Within PBEsol, In2Au2Al3Sb7 (#160) is found to have a near-Fermi-level density of states (DOS, window half-width ≈ 0.4 eV) of 0.280 states/eV per atom.